{"compound": "AlAu2BO4", "space_group": "I-4", "method": "SevenNet-l3i5 (machine-learned potential)", "stiffness matrix element C11 [GPa]": 204.0, "stiffness matrix element C12 [GPa]": 148.5, "stiffness matrix element C13 [GPa]": 142.9, "stiffness matrix element C33 [GPa]": 211.0, "stiffness matrix element C44 [GPa]": 27.33}
{"compound": "Fe3V", "space_group": "I4/mmm", "method": "DFT-PBEsol", "remark": "doubtful: the cell is unstable against strain in DFT", "stiffness matrix element C11 [GPa]": 170.5, "stiffness matrix element C12 [GPa]": 322.3, "stiffness matrix element C13 [GPa]": 139.1, "stiffness matrix element C33 [GPa]": 232.5, "stiffness matrix element C44 [GPa]": 63.25}
{"compound": "PdCo2Fe4Mn", "space_group": "I4/mmm", "method": "DFT-PBEsol", "stiffness matrix element C11 [GPa]": 246.2, "stiffness matrix element C12 [GPa]": 182.2, "stiffness matrix element C13 [GPa]": 171.1, "stiffness matrix element C33 [GPa]": 263.8, "stiffness matrix element C44 [GPa]": 129.1, "Hill-averaged Poisson ratio": 0.327}
{"compound": "Ag2Ge3", "space_group": "P63/mmc", "method": "PET-OMAD-S (machine-learned potential)", "stiffness matrix element C11 [GPa]": 76.48, "stiffness matrix element C12 [GPa]": 88.57, "stiffness matrix element C13 [GPa]": 73.90, "stiffness matrix element C33 [GPa]": 90.87, "stiffness matrix element C44 [GPa]": 6.11}
{"compound": "Cd5PbS3Se3", "space_group": "P3m1", "method": "SevenNet-l3i5 (machine-learned potential)", "stiffness matrix element C11 [GPa]": 60.87, "stiffness matrix element C12 [GPa]": 36.97, "stiffness matrix element C13 [GPa]": 34.13, "stiffness matrix element C33 [GPa]": 69.80, "stiffness matrix element C44 [GPa]": -3.37}
{"compound": "Ir2ScHf", "space_group": "Fm-3m", "method": "DFT-HSE06", "remark": "doubtful: the cell is unstable against strain in DFT", "stiffness matrix element C11 [GPa]": 34.32, "stiffness matrix element C12 [GPa]": 284.6, "stiffness matrix element C44 [GPa]": 90.28}
{"compound": "Co2NiGa", "space_group": "P4/mmm", "method": "DFT-r2SCAN", "remark": "doubtful: the cell is unstable against strain in DFT", "stiffness matrix element C11 [GPa]": 196.7, "stiffness matrix element C12 [GPa]": 260.7, "stiffness matrix element C13 [GPa]": 126.9, "stiffness matrix element C33 [GPa]": 255.4, "stiffness matrix element C44 [GPa]": 95.74}
{"compound": "Aurivillius-phase barium bismuth niobate", "method": "MACE-MPA-0+D3(BJ) (machine-learned potential)", "stiffness matrix element C11 [GPa]": 308.3, "stiffness matrix element C12 [GPa]": 75.48, "stiffness matrix element C13 [GPa]": 82.88, "stiffness matrix element C33 [GPa]": 115.3, "stiffness matrix element C44 [GPa]": -326.3}